Relaxed structures from a DFT study of Nb on Al's site in Ga7AlAs8 (F-43m)

They can include metastable forms and reference structures, such as a clean host or a free molecule. Learned potentials proposed many of the starting structures, and made any amorphous part.

A periodic cell (Al3As32Ga28Nb, charge -1, net moment 3 μB), relaxed in HSE06:
64
Lattice="0 11.3396 0 -11.3396 0 0 0 0 11.3396" pbc="T T T"
Ga -2.838 2.83 -0.001
Al -0.001 5.67 -0.001
Al -5.666 11.335 -0.001
As -7.085 1.406 1.403
As -1.418 1.415 1.417
As -4.255 4.247 1.421
As -9.931 4.25 1.403
As -7.089 7.082 1.42
As -1.396 7.09 1.396
As -9.919 9.918 1.419
As -4.245 9.94 1.395
Ga -2.837 0 2.837
Ga -5.696 2.835 2.839
Ga 0 2.83 2.838
Ga -8.501 5.64 2.839
Ga -2.804 5.672 2.802
Ga -11.336 8.498 2.837
Ga -5.664 8.532 2.802
Ga -8.505 11.337 2.838
As -4.129 7.206 4.128
As -9.945 1.391 4.246
As -1.395 9.94 4.245
As -4.252 1.424 4.25
As -7.115 4.222 4.27
As -1.422 4.247 4.254
As -9.911 7.084 4.251
As -7.088 9.914 4.254
Nb -5.591 5.743 5.592
Ga -5.669 0 5.667
Ga -8.522 2.813 5.653
Ga -2.841 2.835 5.695
Ga -11.336 5.668 5.667
Ga -8.5 8.496 5.695
Ga -2.803 8.532 5.663
Al -0.001 11.335 5.666
As -7.083 1.424 7.083
As -1.404 1.407 7.085
As -4.27 4.221 7.116
As -9.911 4.253 7.082
As -7.115 7.065 7.114
As -1.421 7.081 7.088
As -9.93 9.931 7.085
As -4.256 9.914 7.087
Ga -8.497 0.002 8.496
Ga -11.333 2.839 8.495
Ga -5.654 2.812 8.522
Ga -2.84 5.641 8.501
Ga -8.522 5.681 8.522
Ga -5.696 8.496 8.5
Ga -0.001 8.498 8.505
Ga -2.839 11.336 8.503
As -9.919 1.417 9.919
As -4.245 1.391 9.943
As -1.404 4.249 9.929
As -7.083 4.253 9.91
As -9.945 7.09 9.943
As -4.253 7.084 9.912
As -7.086 9.931 9.929
As -1.419 9.918 9.92
Ga -8.496 2.84 11.333
Ga -5.669 5.667 11.336
Ga -8.507 8.498 11.338
Ga -2.838 8.498 11.335
Ga -11.337 11.337 11.337

A periodic cell (Al3As32Ga28Nb, charge -2), relaxed in HSE06:
64
Lattice="0 11.3396 0 -11.3396 0 0 0 0 11.3396" pbc="T T T"
Ga -11.337 0.003 0.009
Al -5.661 0.014 0.005
Ga -2.832 2.853 0.01
Al -11.326 5.678 0.005
Ga -5.663 5.677 0.015
Ga -8.487 8.508 0.01
As -7.076 1.415 1.403
As -1.414 1.427 1.427
As -9.924 4.263 1.403
As -4.253 4.251 1.435
As -7.089 7.087 1.435
As -1.39 7.102 1.403
As -9.913 9.926 1.427
As -4.238 9.95 1.403
Ga -8.488 0.006 2.841
Ga -11.333 2.852 2.841
Ga -2.807 5.688 2.819
Ga -5.652 8.532 2.819
Ga -2.836 0.013 2.851
Ga -5.708 2.837 2.867
Ga -8.503 5.632 2.867
Ga -11.327 8.504 2.851
As -9.929 1.411 4.246
As -4.174 7.166 4.189
As -4.248 1.423 4.263
As -7.079 4.261 4.295
As -1.419 4.252 4.263
As -9.917 7.091 4.263
As -7.088 9.921 4.263
As -1.391 9.949 4.255
Nb -5.618 5.721 5.637
Al -11.328 0.012 5.676
Ga -5.663 -0.001 5.678
Ga -8.509 2.831 5.651
Ga -2.845 2.834 5.716
Ga -0.001 5.677 5.678
Ga -8.506 8.494 5.717
Ga -2.808 8.532 5.669
As -7.08 1.423 7.093
As -1.387 1.413 7.092
As -9.917 4.26 7.093
As -4.268 4.258 7.093
As -7.082 7.072 7.093
As -1.419 7.088 7.104
As -4.252 9.921 7.105
As -9.926 9.952 7.092
Ga -8.495 0.013 8.512
Ga -2.832 0.008 8.501
Ga -11.326 2.845 8.512
Ga -5.639 2.833 8.517
Ga -2.846 5.632 8.521
Ga -8.507 5.7 8.517
Ga -11.332 8.508 8.501
Ga -5.708 8.493 8.521
As -9.917 1.422 9.932
As -4.237 1.414 9.942
As -7.078 4.262 9.927
As -1.388 4.264 9.945
As -9.926 7.103 9.942
As -4.249 7.091 9.929
As -1.413 9.927 9.924
As -7.076 9.952 9.945
Ga -8.495 2.845 11.338
Ga -2.836 8.504 11.338

A periodic cell (Al3As32Ga28Nb, charge -2, net moment 2 μB), relaxed in HSE06:
64
Lattice="0 11.3396 0 -11.3396 0 0 0 0 11.3396" pbc="T T T"
Al -5.658 0.008 0.007
Ga 0 0 0.013
Ga -8.495 2.845 0.008
Ga -2.842 2.832 0.016
Al -11.332 5.682 0.007
Ga -5.667 5.673 0.008
Ga -8.507 8.497 0.016
Ga -2.83 8.51 0.008
As -7.08 1.411 1.418
As -1.41 1.431 1.425
As -9.929 4.259 1.418
As -4.251 4.258 1.428
As -7.082 7.089 1.428
As -1.389 7.095 1.405
As -9.909 9.93 1.425
As -4.245 9.95 1.405
Ga -2.83 0.006 2.846
Ga -2.798 5.668 2.811
Ga -11.334 8.51 2.846
Ga -5.672 8.542 2.811
Ga -5.693 2.844 2.856
Ga -0.001 2.833 2.855
Ga -8.495 5.647 2.856
Ga -8.507 11.338 2.855
As -4.092 7.248 4.105
As -9.933 1.406 4.256
As -4.242 1.431 4.258
As -7.107 4.232 4.292
As -1.414 4.258 4.264
As -9.908 7.098 4.258
As -7.082 9.926 4.264
As -1.39 9.95 4.261
Nb -5.552 5.788 5.567
Al -11.332 0.008 5.673
Ga -5.667 0.006 5.681
Ga -8.521 2.818 5.673
Ga -2.84 2.844 5.707
Ga -11.334 5.673 5.681
Ga -8.496 8.5 5.707
Ga -2.798 8.542 5.686
As -7.079 1.43 7.093
As -1.403 1.411 7.095
As -4.275 4.232 7.122
As -9.909 4.261 7.093
As -7.108 7.064 7.122
As -1.414 7.089 7.096
As -9.929 9.936 7.095
As -4.251 9.926 7.096
Ga -8.495 0.006 8.511
Ga -11.334 2.845 8.511
Ga -5.659 2.818 8.534
Ga -2.841 5.647 8.511
Ga -8.521 5.681 8.534
Ga -5.693 8.499 8.511
Ga -0.001 8.497 8.52
Ga -2.843 11.338 8.52
As -9.915 1.425 9.93
As -4.243 1.406 9.947
As -7.079 4.261 9.922
As -1.404 4.259 9.945
As -9.934 7.097 9.947
As -4.242 7.098 9.924
As -7.081 9.936 9.945
As -1.411 9.929 9.922

A periodic cell (Al3As32Ga28Nb, charge +2), relaxed in DD-RSH-CAM with forces of up to 0.11 eV/Å left:
64
Lattice="0 11.3396 0 -11.3396 0 0 0 0 11.3396" pbc="T T T"
Al -0.007 5.669 0.006
Al -5.667 11.33 0.006
As -7.088 1.414 1.4
As -1.41 1.415 1.41
As -9.922 4.247 1.4
As -4.247 4.255 1.395
As -7.082 7.089 1.395
As -1.42 7.093 1.419
As -9.92 9.925 1.409
As -4.242 9.916 1.419
Ga -8.507 0.006 2.82
Ga -2.824 0 2.823
Ga -11.33 2.829 2.82
Ga -5.615 2.793 2.785
Ga -2.807 5.627 2.806
Ga -8.543 5.72 2.785
Ga -11.336 8.512 2.823
Ga -5.709 8.53 2.806
As -9.932 1.404 4.248
As -4.25 1.4 4.249
As -7.101 4.235 4.191
As -1.395 4.254 4.246
As -9.935 7.087 4.248
As -7.082 9.94 4.246
As -1.42 9.916 4.241
As -4.311 7.025 4.311
Ga -2.786 2.793 5.614
Ga -8.542 8.55 5.615
Ga -5.669 0.002 5.669
Ga -8.535 2.802 5.691
Nb -5.73 5.604 5.726
Ga -11.332 5.667 5.669
Ga -2.805 8.53 5.708
Al -0.007 11.33 5.665
As -7.081 1.415 7.08
As -1.401 1.414 7.088
As -4.193 4.237 7.098
As -9.922 4.256 7.081
As -7.097 7.142 7.097
As -1.395 7.09 7.082
As -9.922 9.936 7.087
As -4.245 9.94 7.082
Ga -8.503 0.01 8.502
Ga -2.821 0.006 8.507
Ga -11.325 2.832 8.503
Ga -5.692 2.802 8.533
Ga -8.534 5.645 8.533
Ga -2.786 5.72 8.542
Ga -11.329 8.515 8.507
Ga -5.616 8.55 8.542
As -9.92 1.415 9.919
As -4.249 1.405 9.931
As -1.401 4.247 9.921
As -7.081 4.256 9.921
As -9.932 7.086 9.932
As -4.249 7.087 9.934
As -7.088 9.935 9.922
As -1.41 9.925 9.919
Ga -11.335 0.001 11.334
Ga -8.503 2.832 11.323
Ga -2.821 2.829 11.33
Ga -5.669 5.667 11.331
Ga -8.507 8.515 11.329
Ga -2.824 8.512 11.335

A periodic cell (Al3As32Ga28Nb, charge +1, net moment 1 μB), relaxed in DD-RSH-CAM:
64
Lattice="0 11.3396 0 -11.3396 0 0 0 0 11.3396" pbc="T T T"
Al -0.004 5.673 0
Al -5.659 11.328 -0.001
As -7.081 1.41 1.387
As -1.404 1.421 1.411
As -9.922 4.251 1.386
As -4.234 4.257 1.393
As -7.075 7.098 1.394
As -1.406 7.095 1.405
As -9.911 9.93 1.409
As -4.237 9.926 1.403
Ga -8.494 0.009 2.824
Ga -2.821 0 2.822
Ga -11.323 2.838 2.824
Ga -5.628 2.805 2.781
Ga -8.527 5.702 2.78
Ga -2.809 5.66 2.807
Ga -11.329 8.51 2.821
Ga -5.672 8.524 2.807
As -9.92 1.412 4.248
As -4.243 1.411 4.24
As -7.092 4.241 4.158
As -1.399 4.26 4.238
As -9.919 7.089 4.241
As -4.272 7.058 4.236
As -7.072 9.932 4.239
As -1.408 9.922 4.239
Ga -2.798 2.814 5.625
Ga -8.516 8.532 5.627
Ga -5.661 0.005 5.66
Ga -8.508 2.826 5.67
Nb -5.705 5.625 5.707
Ga -11.326 5.672 5.66
Ga -2.817 8.516 5.673
Al -11.337 11.335 5.661
As -7.072 1.423 7.074
As -1.399 1.417 7.078
As -4.201 4.222 7.126
As -9.91 4.26 7.075
As -7.113 7.125 7.128
As -1.402 7.09 7.07
As -9.916 9.932 7.078
As -4.243 9.93 7.071
Ga -8.493 0.008 8.491
Ga -2.825 0.005 8.493
Ga -11.321 2.836 8.492
Ga -5.669 2.804 8.532
Ga -8.532 5.664 8.536
Ga -2.793 5.697 8.523
Ga -11.329 8.508 8.494
Ga -5.635 8.537 8.521
As -9.916 1.412 9.908
As -4.244 1.398 9.934
As -7.076 4.256 9.915
As -1.391 4.251 9.918
As -9.937 7.09 9.936
As -4.24 7.093 9.92
As -7.08 9.938 9.919
As -1.404 9.929 9.907
Ga -11.331 0.003 11.331
Ga -8.499 2.832 11.315
Ga -2.818 2.832 11.325
Ga -5.659 5.673 11.326
Ga -8.501 8.514 11.326
Ga -2.818 8.514 11.327

A periodic cell (Al3As32Ga28Nb, net moment 2 μB), relaxed in DD-RSH-CAM:
64
Lattice="0 11.3396 0 -11.3396 0 0 0 0 11.3396" pbc="T T T"
Al -0.007 5.671 0.006
Al -5.665 11.329 0.005
As -7.085 1.404 1.396
As -1.414 1.419 1.413
As -9.931 4.25 1.394
As -4.245 4.256 1.415
As -7.08 7.09 1.413
As -1.404 7.095 1.404
As -9.918 9.922 1.413
As -4.242 9.932 1.403
Ga -8.499 -0.001 2.832
Ga -2.833 0.005 2.832
Ga -11.336 2.837 2.832
Ga -5.664 2.817 2.809
Ga -8.52 5.672 2.808
Ga -2.818 5.682 2.818
Ga -11.331 8.503 2.832
Ga -5.655 8.517 2.816
As -9.944 1.392 4.248
As -7.132 4.204 4.199
As -1.415 4.256 4.244
As -4.226 7.111 4.227
As -7.078 9.92 4.245
As -1.404 9.932 4.241
As -4.252 1.419 4.25
As -9.916 7.084 4.251
Ga -5.667 0 5.666
Ga -8.529 2.807 5.657
Ga -2.81 2.817 5.663
Nb -5.691 5.644 5.688
Ga -11.337 5.669 5.665
Ga -8.519 8.526 5.663
Ga -2.816 8.518 5.656
Al -0.006 11.329 5.665
As -7.081 1.424 7.081
As -1.397 1.404 7.084
As -4.2 4.205 7.13
As -9.913 4.256 7.081
As -7.129 7.136 7.128
As -1.413 7.088 7.08
As -9.931 9.94 7.085
As -4.246 9.921 7.078
Ga -8.498 0.009 8.497
Ga -11.327 2.837 8.496
Ga -5.657 2.808 8.528
Ga -8.528 5.68 8.527
Ga -2.81 5.672 8.519
Ga -11.336 8.503 8.499
Ga -5.664 8.526 8.518
Ga -2.833 11.338 8.498
As -9.918 1.418 9.918
As -4.249 1.392 9.942
As -7.081 4.256 9.912
As -1.395 4.25 9.93
As -9.944 7.086 9.942
As -4.252 7.084 9.916
As -7.085 9.939 9.93
As -1.414 9.922 9.918
Ga -11.336 0 11.335
Ga -8.497 2.838 11.327
Ga -2.833 2.837 11.335
Ga -5.666 5.668 11.336
Ga -8.5 8.503 11.335
Ga -2.833 8.503 11.331

A periodic cell (Al3As32Ga28Nb, charge -1, net moment 3 μB), relaxed in DD-RSH-CAM:
64
Lattice="0 11.3396 0 -11.3396 0 0 0 0 11.3396" pbc="T T T"
Ga -2.839 2.831 -0.001
Al -0.002 5.669 0
Al -5.666 11.334 0
As -7.083 1.404 1.401
As -1.418 1.415 1.417
As -4.255 4.247 1.421
As -9.932 4.253 1.401
As -7.089 7.081 1.42
As -1.393 7.089 1.393
As -9.919 9.918 1.419
As -4.246 9.942 1.393
Ga -2.838 0.001 2.838
Ga -5.696 2.836 2.84
Ga 0 2.831 2.838
Ga -8.5 5.64 2.839
Ga -2.802 5.67 2.801
Ga -11.334 8.497 2.838
Ga -5.666 8.533 2.801
Ga -8.505 11.336 2.839
As -4.127 7.208 4.126
As -9.948 1.388 4.249
As -1.394 9.942 4.246
As -4.253 1.426 4.251
As -7.114 4.222 4.273
As -1.421 4.247 4.255
As -9.909 7.083 4.252
As -7.089 9.914 4.254
Nb -5.587 5.747 5.588
Ga -5.669 0 5.667
Ga -8.523 2.812 5.655
Ga -2.841 2.836 5.695
Ga -11.335 5.668 5.667
Ga -8.499 8.495 5.695
Ga -2.802 8.533 5.665
Al -0.002 11.334 5.666
As -7.083 1.425 7.083
As -1.402 1.405 7.082
As -4.273 4.222 7.115
As -9.911 4.253 7.082
As -7.114 7.062 7.113
As -1.421 7.08 7.088
As -9.932 9.934 7.082
As -4.256 9.914 7.087
Ga -8.497 0.002 8.496
Ga -11.332 2.839 8.495
Ga -5.655 2.812 8.523
Ga -2.84 5.64 8.5
Ga -8.523 5.681 8.523
Ga -5.696 8.495 8.499
Ga -0.001 8.498 8.504
Ga -2.839 11.336 8.503
As -9.918 1.417 9.919
As -4.249 1.388 9.946
As -7.083 4.253 9.91
As -1.402 4.252 9.931
As -9.948 7.086 9.946
As -4.253 7.084 9.91
As -7.083 9.933 9.931
As -1.419 9.918 9.919
Ga -8.496 2.84 11.333
Ga -5.669 5.667 11.335
Ga -8.506 8.497 11.338
Ga -2.839 8.497 11.334
Ga -11.337 11.337 11.337

A periodic cell (Al3As32Ga28Nb, charge -2), relaxed in DD-RSH-CAM:
64
Lattice="0 11.3396 0 -11.3396 0 0 0 0 11.3396" pbc="T T T"
Ga -11.337 0.003 0.009
Al -5.66 0.014 0.005
Ga -2.833 2.853 0.01
Al -11.326 5.679 0.004
Ga -5.663 5.677 0.015
Ga -8.487 8.507 0.01
As -7.073 1.414 1.401
As -1.414 1.428 1.427
As -9.926 4.267 1.4
As -4.254 4.25 1.436
As -7.09 7.085 1.436
As -1.387 7.099 1.401
As -9.912 9.926 1.427
As -4.241 9.952 1.401
Ga -8.487 0.006 2.841
Ga -11.333 2.853 2.841
Ga -2.807 5.685 2.819
Ga -5.655 8.533 2.819
Ga -2.836 0.013 2.851
Ga -5.707 2.836 2.868
Ga -8.504 5.632 2.868
Ga -11.327 8.504 2.851
As -9.931 1.408 4.248
As -4.174 7.166 4.189
As -4.248 1.423 4.262
As -7.077 4.263 4.298
As -1.419 4.251 4.265
As -9.917 7.091 4.262
As -7.089 9.92 4.265
As -1.388 9.952 4.258
Nb -5.615 5.724 5.635
Al -11.328 0.012 5.675
Ga -5.663 -0.001 5.678
Ga -8.51 2.83 5.652
Ga -2.847 2.833 5.716
Ga -0.001 5.677 5.678
Ga -8.507 8.493 5.716
Ga -2.807 8.533 5.672
As -7.08 1.423 7.093
As -1.385 1.412 7.088
As -9.917 4.26 7.093
As -4.27 4.261 7.091
As -7.079 7.069 7.091
As -1.42 7.086 7.105
As -4.254 9.92 7.105
As -9.928 9.955 7.088
Ga -8.495 0.013 8.513
Ga -2.832 0.008 8.5
Ga -11.327 2.845 8.513
Ga -5.64 2.832 8.518
Ga -2.847 5.633 8.522
Ga -8.508 5.7 8.517
Ga -11.332 8.508 8.5
Ga -5.707 8.492 8.522
As -9.917 1.422 9.932
As -4.238 1.412 9.944
As -7.078 4.262 9.927
As -1.385 4.267 9.947
As -9.928 7.101 9.944
As -4.249 7.091 9.929
As -1.413 9.927 9.923
As -7.073 9.954 9.947
Ga -8.495 2.845 11.337
Ga -2.836 8.504 11.337

A periodic cell (Al3As32Ga28Nb, charge -2, net moment 2 μB), relaxed in DD-RSH-CAM:
64
Lattice="0 11.3396 0 -11.3396 0 0 0 0 11.3396" pbc="T T T"
Ga -11.336 0.003 0.012
Al -5.66 0.01 0.006
Ga -8.495 2.844 0.009
Ga -2.845 2.829 0.021
Al -11.33 5.679 0.006
Ga -5.667 5.673 0.005
Ga -8.511 8.494 0.021
Ga -2.836 8.504 0.007
As -7.078 1.41 1.418
As -1.413 1.425 1.429
As -9.93 4.262 1.418
As -4.258 4.254 1.432
As -7.086 7.082 1.432
As -1.387 7.087 1.398
As -9.915 9.927 1.429
As -4.253 9.953 1.398
Ga -2.835 0 2.848
Ga -2.798 5.657 2.808
Ga -5.683 8.542 2.808
Ga 0 8.505 2.848
Ga -8.509 0.001 2.855
Ga 0.001 2.831 2.855
Ga -5.702 2.85 2.867
Ga -8.489 5.638 2.867
As -4.06 7.28 4.079
As -9.926 1.413 4.263
As -4.243 1.432 4.257
As -7.086 4.254 4.317
As -1.415 4.253 4.267
As -9.908 7.097 4.257
As -7.087 9.925 4.267
As -1.38 9.96 4.268
Nb -5.514 5.826 5.536
Al -11.325 0.015 5.675
Ga -5.665 0.009 5.679
Ga -8.51 2.83 5.679
Ga -2.847 2.848 5.71
Ga -11.331 5.675 5.679
Ga -8.491 8.493 5.71
Ga -2.79 8.55 5.698
As -7.081 1.425 7.099
As -1.405 1.406 7.092
As -4.296 4.248 7.103
As -9.915 4.258 7.099
As -7.091 7.044 7.103
As -1.417 7.08 7.101
As -9.933 9.935 7.092
As -4.26 9.922 7.101
Ga -5.655 2.823 8.526
Ga -0.002 2.84 8.512
Ga -2.848 5.635 8.509
Ga -8.517 5.684 8.526
Ga -5.704 8.492 8.509
Ga -0.004 8.494 8.52
Ga -8.5 11.338 8.512
Ga -2.846 11.335 8.52
As -9.915 1.425 9.928
As -4.248 1.405 9.947
As -7.08 4.259 9.918
As -9.935 7.092 9.947
As -4.247 7.092 9.919
As -1.412 9.928 9.927
As -1.403 4.258 9.952
As -7.081 9.937 9.952
